DFT results

PBE predicts that the (110) surface of CaSO4 (No. 216) (thickness t = 6.0 Å) has a mean nearest-neighbour distance of 1.608 Å, a film thickness t from the outermost nuclear positions of 2.858 Å and a minimum distance between any two atoms of 1.486 Å.